First-principles data

freestanding (-111)-oriented monoclinic Hf<sub>0.5</sub>Zr<sub>0.5</sub>O<sub>2</sub> (P21/c) thin film with a thickness of 6 cation layers, Hf and Zr on alternating cation planes, unpassivated surfaces, 2 Ga_Hf and 1 V_O per 44 Å² supercell, dopants in the first (outermost) cation layer; r2SCAN+rVV10 (remark: not checked against measurements); mean CN_eff(Ga): 3.95; average bond length d<sub>avg</sub> at the Ga site: 1.878 angstrom; average Bader charge of Ga: 1.90 e; shortest Ga–Ga distance: 3.43 angstrom; min. V_O–Ga spacing: 2.13 angstrom; mean change of the bond vectors well away from the dopants: 0.00 angstrom